First-principles data

With DFT (r2SCAN), we obtain for the (100) surface of Ti₃Sn₇O₂₀ (Cmmm) (top layer 5 O, then Ti₃Sn₇O₁₀, from the bulk band edges) an electron affinity of 5.60 eV.
With hybrid DFT (HSE06), we obtain for the (001) surface of BiAlS3 (P21/c) (ending in Bi over S and S, from the bulk band edges) an electron affinity of 2.53 eV.
With DFT (r2SCAN), we obtain for the (111) surface of SrCa₃F₈ (Pm3̄m) (top layer 4 F, then SrCa₃, from the bulk band edges) an electron affinity of 0.68 eV.
With DFT (r2SCAN), we obtain for the (11-20) surface of Sr3IrO6 (R-3) (ending in O (out of SrO2) over 2 Sr, from the bulk band edges) an electron affinity of 2.78 eV.
With hybrid DFT (HSE06), we obtain for the (001) surface of alpha-Mg₂C₃ (top layer Mg₂C₃, then Mg₂C₃, from the bulk band edges) an electron affinity of 2.14 eV.
With hybrid DFT (HSE06), we obtain for the (100) surface of In₃Al₅O₁₂ (Ia3̄d) (top layer a half layer of InAl, then 2 O, from the bulk band edges) an electron affinity of 4.03 eV.
Calculations on the (010) surface of YAsP₄ (P2₁/m) (top layer P, then P and P, from the bulk band edges) with DFT (r2SCAN) yield an electron affinity of 5.25 eV.
Calculations on the (101̄) surface of SrLa₂IrO₆ (P2₁/c) (top layer O, then O and O, from the bulk band edges) with hybrid DFT (HSE06) yield an electron affinity of 2.65 eV.
With hybrid DFT (HSE06), we obtain for the (101) surface of AgHg₂AlS₄ (I4̄2m) (top layer a half layer of Ag, then S, from the bulk band edges) an electron affinity of 4.99 eV.
With DFT (r2SCAN), we obtain for the (100) surface of SmCrS₃ (Pnma) (top layer S, then Sm, from the bulk band edges) (remark: 4f levels left out) an electron affinity of 5.11 eV.
With r2SCAN+U, we obtain for the (101) surface of Sr2MnGe2O7 (P-421m) (ending in O (out of GeO2) over Sr, O, GeO (out of GeO2) and O, from the bulk band edges) an electron affinity of 2.39 eV.
With r2SCAN+rVV10, we obtain for the (001) surface of Cu₂MgSnTe₄ (I4̄) (top layer a half layer of CuSn, then 2 Te, from the bulk band edges) an electron affinity of 4.88 eV.
With DFT (r2SCAN), we obtain for the (110) surface of rock-salt MgS (top layer MgS, then MgS, from the bulk band edges) an electron affinity of 2.28 eV.
Calculations on the (130) surface of BaCoOS (Cmcm) (top layer Co, then Ba, from the bulk band edges) with hybrid DFT (HSE06) yield an electron affinity of 1.49 eV.
With hybrid DFT (HSE06), we obtain for the (001) surface of Ba₂IrO₅ (Pnma) (top layer Ba, then O, from the bulk band edges) an electron affinity of 2.36 eV.
Calculations on the (001) surface of Ba₂TeSe₅ (Cm) (top layer Te, then BaSe₂, from the bulk band edges) with hybrid DFT (HSE06) yield an electron affinity of 3.56 eV.
With hybrid DFT (HSE06), we obtain for the (10-2) surface of Co2B2O5 (P-1) (ending in O over O and Co2B2O, from the bulk band edges) an electron affinity of 2.06 eV.
With r2SCAN+U, we obtain for the (112̄0) surface of LiNbO3-type NiTiO₃ (top layer O, then O and O, from the bulk band edges) an electron affinity of 4.12 eV.
With DFT (r2SCAN), we obtain for the (102) surface of LaSiP₃ (P2₁/c) (top layer La, then P, from the bulk band edges) an electron affinity of 3.56 eV.
With r2SCAN+rVV10, we obtain for the (11-1) surface of LaCuTeSe (P21/c) (ending in Te over Cu, from the bulk band edges) an electron affinity of 4.14 eV.
Calculations on the (101̄) surface of YAgSn₂S₄ (P2/m) (top layer a half layer of AgSn, then S, from the bulk band edges) with hybrid DFT (HSE06) yield an electron affinity of 3.82 eV.
With hybrid DFT (HSE06), we obtain for the (110) surface of ZrGeO₄ (I4₁/a) (top layer O, then O and ZrGe, from the bulk band edges) an electron affinity of 2.85 eV.
With DFT (r2SCAN), we obtain for the (100) surface of Cu₂ZnO₄ (Fd3̄m) (top layer a half layer of Zn, then 2 O, from the bulk band edges) an electron affinity of 5.77 eV.
Calculations on the (210) surface of In₃AlAs₄ (P4̄3m) (top layer As, then 2 In, from the bulk band edges) with hybrid DFT (HSE06) yield an electron affinity of 3.85 eV.